Calculated properties

cubic ruthenium tetroxide; rev-vdW-DF2; energy difference E(C2/c) − E(this phase): 0.000 eV atom⁻¹